Simulation summary

Within r2SCAN+rVV10 on rescaled r2SCAN geometries, the Cᵢ defect in AlOs (#221) (most stable site, C next to 2 Al and 4 Os, C taken from diamond) (remark: not checked against measurements) is found to have a solution energy without ZPE correction of 1.58 eV.
Within harmonic transition-state theory on optB88-vdW//rev-vdW-DF2, the surface reaction Zn(C₂H₅)(ads) + IrCl₃(ads) → Zn(C₂H₅)Cl(ads) + IrCl₂(ads) on Ir(111) (remark: the same calculation in rev-vdW-DF2 missed its lab check on barriers) is found to have a base-10 logarithm of the per-site forward rate constant in s⁻¹ at 200 °C and unit coverages of 6.5, a base-10 logarithm of the per-site forward rate constant in s⁻¹ at 300 °C and unit coverages of 7.6 and a base-10 logarithm of the per-site forward rate constant in s⁻¹ at 400 °C and unit coverages of 8.4.
Within r2SCAN+rVV10, polar orthorhombic HfO₂ (space group Pca2_1) with compensating V_O on 3.12% of O sites and Al on 12.5% of cation sites, the dopants filling adjacent cation planes normal to the b axis in turn (stress-free, Hf28Al4O62 cell, uniform polarization reversal with oxygen crossing the cation planes, through Pbcm) (remark: this method missed its lab check; real films switch at far lower fields) is found to have an intrinsic switching field from the maximum slope of the energy path, forward of 17.8 MV/cm and an intrinsic coercive field from the maximum slope of the switching path, backward of 27.9 MV/cm.
Within RPBE at r2SCAN's lattice, the Nᵢ defect in 4H-SiC (4H polytype, charge 0, Cs symmetry, local vibrational mode: the 3rd highest of 4) is found to have a harmonic vibrational frequency of 1023 cm⁻¹.
The reaction O-Hf(NEtMe)3* + Me2NNH2 → O-Hf(NEtMe)2(NHNMe2)* + HNEtMe (co-reactant's ligand exchange; following O-H* + Hf(NEtMe)4 → O-Hf(NEtMe)3* + HNEtMe; the grafted Hf is bonded to one O and one OH of the surface) on α-cristobalite SiO₂(101) surface with a single-silanol density of 4.9 nm⁻² (1.63 nm² cell) was studied in HSE06-D3(BJ)//r2SCAN+rVV10 (remark: r2SCAN+rVV10 missed its lab check on barriers; a higher saddle may lie on the way; a lower path may exist), where its Ea from the adsorbed state equals 1.48 eV, its relative energy of the transition state (zero = separated reactants) equals 0.41 eV and its ΔE‡_rev (adsorbed products) equals 0.56 eV.
Within HSE06-D3(BJ)//r2SCAN+rVV10 with a ωB97M-V cluster correction, the etch step (*Si)2(*SiCl)Si• + F2(g) → (*Si)2(*SiCl)SiF + F(g) (the dangling bond taking F from F2) on Si(100)-(2×1), with one Cl on each dimer atom (1.18 nm² cell) (remark: r2SCAN+rVV10 missed its lab check on barriers; its electronic state is in doubt; no saddle was found; other bonds change too; semilocal DFT tends to lower or remove radicals' barriers) is found to have an overall energy barrier, desorption included (largest energy rise from any state to any later state) of 3.41 eV.
An O atom (bonded to 2 In and 1 Zn at 1.96 to 2.08 Å) in amorphous InGaZnO4 (defect-free, quenched sample 3) was studied in r2SCAN with semicore states (remark: such values missed their lab check; a learned potential made the glass), where its ¹⁷O quadrupolar coupling constant C_Q equals 5.58 MHz.
Within r2SCAN ΔSCF on r2SCAN+rVV10 geometries, a surface Co atom (bonded to 9 Co, and to Mo of the adsorbate; 0.1 Å below the adsorbate-free surface's top heavy atom) beside reacted MoOCl4 (split into Cl2MoO (on Co) and 2 × Cl (on Co)) on bare (0001)-oriented cobalt surface (coverage 1.19 per nm²) (remark: its lab check passed, but had no case like this; other products may be lower; about the mean of a spin-split line) is found to have a Co 2p3/2 CLS relative to the substrate component of 0.32 eV, an initial-state contribution to the Co 2p3/2 core-level shift relative to the substrate peak of 0.16 eV and a final-state component of the Co 2p3/2 CLS (referenced to the substrate line) of 0.16 eV.
Within r²SCAN, the Mo_Cu defect in Al₂Cu (#140) is found to have a Mo Bader charge of -3.09 e, a magnetic moment on the Mo atom of 0.0 μ_B, a relaxation volume ΔV_rel of 9.8 Å³, a d_min(Mo-Cu) of 2.50 Å and a d_min(Mo-Al) of 2.59 Å.
Within r²SCAN, the jump of one host Si atom into a neighboring Si vacancy in NiSi (Pnma) (3.16 Å jump with fractional vector -0.5, 0, 0.33) (remark: not checked against measurements) is found to have a migration barrier of 1.53 eV.
Within r2SCAN+rVV10 with PBEsol's Born charges and ε∞, Hf-alloyed SrTiO₃ perovskite with 1 Hf on the Ti sublattice per 4 formula units ((111) film at 0% biaxial strain, space group P1, pseudocubic axes a ≤ b ≤ c, single domain at 0 K and fixed strain) (remark: this method missed its lab check; for one orientation of the dopants; the cell is polar, so this may be a frozen ferroelectric's response; omits the quantum motion that keeps real SrTiO3 non-polar) is found to have an isotropic average of the static dielectric tensor of 119, a static out-of-plane permittivity of 104, a static dielectric constant ε0 in the a direction of 144, a static dielectric constant along b of 163 and a c-axis static κ of 50.5.
Within HSE06 on r2SCAN geometries, an O atom (neighbours In at 2.15 Å (which has 5 O), In at 2.16 Å (6 O), In at 2.19 Å (4 O), In at 2.34 Å (6 O); 3.18 Å from the defect) at an O vacancy (charge +1; the missing O was bonded to 4 In; nearest metals In at 2.2 Å, In at 2.2 Å, In at 2.3 Å, In at 2.3 Å and In at 3.4 Å) in amorphous multicomponent oxide with In, Ga and Zn cations in a mole ratio of 10:1:1 (remark: a learned potential made the glass; it may ionize in a larger cell; this form is never the stable one in HSE06) is found to have a s-projected atomic spin population (PAW sphere) of 0.006 electrons and a p-electron spin moment of the atom within its PAW sphere of 0.037 electrons.